crystal; symmetry; theory; second-order elastic constant C33 [GPa]; second-order elastic constant C44 [GPa]; Poisson's ratio νH in the Hill approximation; longitudinal wave velocity of the polycrystalline aggregate [km/s]; polycrystalline transverse sound velocity [km/s]; Debye temperature ΘD from the average sound velocity [K]
tetragonal TeMoO6; P4mm, #99; PBEsol; 369.4; 63.80; 0.247; 8.206; 4.756; 657.3